First-principles data

Within r2SCAN+rVV10, the (11-20) surface of ordered CdSe0.5S0.5 (P3m1) is found to have a surface formation energy of 0.47 J/m².
Within r2SCAN, the (211) surface of Pb2LaNa (P4/mmm) is found to have a surface formation energy of 0.59 J/m².
Within r2SCAN, the (001) surface of Ga8Gd7PrO24 (Cm) is found to have a surface formation energy of 1.41 J/m².
The (001) surface of TlPdAs (C2/m) was studied in r2SCAN, where its surface formation energy equals 0.12 J/m².
The (001) surface of Sr2(O2)F2 (C2/m) was studied in r2SCAN, where its surface formation energy equals 0.32 J/m².
Within r2SCAN, the (100) surface of AlCuTi (Amm2) is found to have a surface formation energy of 1.81 J/m².
The (001) surface of Ga16Co3Y4 (P4/mmm) (spin-unpolarized) was studied in r2SCAN, where its surface formation energy equals 1.12 J/m².
Within r2SCAN, the (10-10) surface of GaNi8Tl7Na8F48 (P312) (remark: may be polar) is found to have a surface formation energy of 0.73 J/m².
Within r2SCAN, the (10-11) surface of YMgCu10 (R3m) is found to have a surface formation energy of 1.49 J/m².
The (02-21) surface of CuCo8Hf3 (R3m) was studied in r2SCAN, where its surface formation energy equals 2.49 J/m².
The (010) surface of TiSe5 (Cmcm) was studied in r2SCAN+D4, where its surface formation energy equals 0.12 J/m².
The (101) surface of Ga2MgTe4 (I-4) was studied in r2SCAN+rVV10, where its surface formation energy equals 0.55 J/m².
The (010) surface of Bf-titanium monoboride was studied in r2SCAN, where its surface formation energy equals 2.06 J/m².
The (010) surface of Mn2CoGa (Imm2) was studied in r2SCAN, where its surface formation energy equals 1.81 J/m².
The (01-12) surface of Y18Cu6SnSi5S42 (R3) was studied in r2SCAN (remark: perhaps lowered by a distortion), where its surface formation energy equals 0.71 J/m².
Within r2SCAN+rVV10, the (102) surface of Ga5CoZr (P4/mmm) (spin-unpolarized) is found to have a surface formation energy of 1.45 J/m².